| crystal | space group | system | functional | remark | result | experiment |
|---|---|---|---|---|---|---|
| GeSiO4 | No. 113 | neutral Vac_{Si} center, 24-atom host supercell, chemical potentials taken from the elemental phases | MACE-MPA-0+D3(BJ) (machine-learned potential) | - | E_form 14.09 eV | - |
| CuAu-ordered GaAlAs2 | No. 115 | - | LDA | - | unit-cell parameter a 3.986 angstrom; unit-cell edge length c 5.629 angstrom | - |
| NbWS2Se2 | No. 187 | neutral Vac_{S} center, 24 atoms/cell | PBE+D3(BJ) | - | density of electronic states g(E) within roughly 0.4 eV on either side of the Fermi level 0.481 states/eV per atom | - |
| GaB6As | No. 5 | neutral Vac_{B} center (site 3 of 12), 32-atom host supercell, chemical potentials taken from the elemental phases | r²SCAN+rVV10 | doubtful: it includes the strain energy of another functional's geometry | E_form 2.32 eV | - |
| Bi2Sb2SeSTe4 | - | Pb_{Sb} center (site 2 of 2) in a sheet, 1 in every 4 substituted | PBE | doubtful | net μ_spin per cell 0.449 μ_B; highest spin magnetic moment among all atomic sites 0.034 μ_B | - |
| IrAl3 | P63/mmc | (11-20) surface, 10.7 Å film | PBE | - | average nearest-neighbor distance 2.508 angstrom; distance between the top and bottom atomic planes of the slab 8.894 angstrom; separation of the closest pair of atoms 2.394 angstrom | - |
| (1 0 0) BaCdSbF surface | No. 129 | 6.8-Å-thick slab | r²SCAN | - | E_surf 0.59 J m-2 | - |
| (11-20) norsethite BaMgC2O6 surface | No. 166 | 10.1-Å-thick slab | r²SCAN | - | theoretical band gap E_g 4.44 eV | - |
| (0 0 1) monoclinic indium orthoniobate surface | - | 5.2-Å-thick slab | SevenNet-l3i5+D3(BJ) (machine-learned potential) | - | E_surf 1.27 J m-2 | - |
| (0 1 0) Si3Ge2Sn surface | No. 44 | d_slab = 8.1 Å, hydrogen termination | PW91 | - | IP 4.48 eV | - |
| (0 1 0) InGa2AlP4 surface | No. 8 | 5.9-Å-thick slab | r²SCAN | - | average nearest-neighbor distance 2.351 angstrom; distance between the top and bottom atomic planes of the slab 4.463 angstrom; separation of the closest pair of atoms 2.294 angstrom | - |
| (1 1 0) sphalerite zinc telluride surface | - | 10.9-Å-thick slab | WC | - | theoretical band gap E_g 1.60 eV | bulk ZnTe (F-43m): band gap 2.3 eV (300 K) |